DFT results

In3Al2Sb3P2 (space group C2/m, #12) was studied in PBEsol, where its E_f equals -0.06 eV/atom.

Within OFR2, LiCrSe2 (space group R-3m, #166) is found to have a net magnetization of 0.75 μB/atom.